DFT results

hybrid DFT (HSE06) predicts that C on B's site next to N on B's site in h-BN in P63/mmc (at the measured lattice, charge -1, C1 symmetry) (remark: the structure may be metastable in r2SCAN) has a d_min(C–N) at the defect of 1.276 Å and an average distance between the defect N atom and 2 neighboring N atoms of 1.443 Å.
r2SCAN+rVV10 predicts that a C atom (in C8H21N2Si; bonded to N and 3 C; one of 2 alike) of reacted SiH2(NHtBu)2 (split into C8H21N2Si (on Mo) and H (on Mo)) on clean (110) surface of molybdenum (coverage 0.65 per nm²) (remark: other products may be lower) has a length of the C–N bond of 1.50 Å, a C-C bond length (min) of 1.52 Å, a max. C-C bond distance of 1.53 Å and a height above the topmost non-hydrogen atom of the adsorbate-free surface of 3.6 Å.